Computed values

SiHF3(ads) → SiHF2(ads) + F(ads) on the Ir(111) surface was studied in harmonic transition-state theory on rev-vdW-DF2 (remark: this method missed its lab check on barriers; it probably has a faster way to split), where its log10 of the forward rate constant in s⁻¹ (200 °C) equals 1.2, its log10 of the forward rate constant in s⁻¹ (300 °C) equals 3.0, its log10 of the forward rate constant in s⁻¹ (400 °C) equals 4.3, its log10 of the backward rate constant in s⁻¹ (300 °C, per site at unit coverages) equals 9.1 and its log10 of the reaction probability per collision from the gas (300 °C) equals -10.5.